Simulation summary

Calculations on triclinic C24H18N6 in P-1, triclinic (P = 1.5 GPa) with vdW-DF3-opt1 yield a lowest q = 0 optical phonon frequency ν_opt (minus sign if imaginary) of 24.66 cm-1.